Calculated properties

Fe2Mo3O8 in Cm by r2SCAN+U → magnetic moment 0.00 Bohr magnetons per atom
Ca4OPSb in I4mm by r2SCAN+rVV10 → crystal density 3.31 g/cc, E_hull (compound itself excluded from the hull) 7 meV/atom, cohesive energy 4.48 eV/atom
ClInTe in P2_1/c by r2SCAN+rVV10 → crystal density 4.88 g/cc, E_hull (compound itself excluded from the hull) 11 meV/atom, cohesive energy 3.00 eV/atom
calcium platinum oxide CaPtO3 in Cmcm by hybrid DFT (HSE06) → calculated minimum direct band gap 3.26 eV, crystal density 8.29 g/cc, E_hull (compound itself excluded from the hull) 7 meV/atom
calcium molybdenum fluoride CaMoF6 in Fm-3m by DFT (r2SCAN) → crystal density 2.79 g/cc, E_hull (compound itself excluded from the hull) -33 meV/atom, cohesive energy 4.90 eV/atom
lithium magnesium fluoride LiMgF3 in Pnma by DFT-PBEsol → heat of formation -3.27 eV/atom
cubic perovskite CrO3Sr in Pm-3m, double counting: following, kelvin: 600 by PBEsol+DMFT at 600 K, paramagnetic → PM-state E_gap (DMFT) 0.0 eV, mass enhancement m*/m from DFT+DMFT 3.2, Sommerfeld parameter γ per f.u. in dynamical mean-field theory (DMFT) 24.8 mJ/(mol K²), maximum persistent local moment μ_loc (one Cartesian component, paramagnetic DMFT) 1.7 μB, highest DMFT-calculated instantaneous local moment along the quantization axis 2.26 μB
ClLuO in R-3m by r2SCAN+rVV10 → shear modulus G 24 GPa, Young's modulus E 62 GPa
AgFe3Cr2S8 in Imm2 by DFT (r2SCAN) → volume per atom 18.3 Å³/atom
O3RbSb in R-3 by DFT (r2SCAN) → calculated minimum direct band gap 3.69 eV
strontium zinc germanide Sr3Zn2Ge2 in Immm by DFT (r2SCAN) → crystal density 4.55 g/cc, cohesive energy 2.76 eV/atom, DOS(E_F) 0.42 per eV per atom
AgCl2FK in P4/mmm by DFT (r2SCAN) → crystal density 3.54 g/cc, E_hull (compound itself excluded from the hull) 16 meV/atom, cohesive energy 2.95 eV/atom, DOS(E_F) 0.25 per eV per atom
cesium bismuth oxide Cs3BiO3 in P2_13 by HSEsol → magnetic moment 0.00 Bohr magnetons per atom
Ce2Ag8Al9 intermetallic in R-3m by DFT-PBE → volume per atom 18.5 Å³/atom
potassium sodium gallium phosphide K2NaGaP2 in Ibam by hybrid DFT (HSE06) → calculated minimum direct band gap 2.26 eV
K3Be2ZnAs3 in P-62m by hybrid DFT (HSE06) → calculated energy band gap 1.65 eV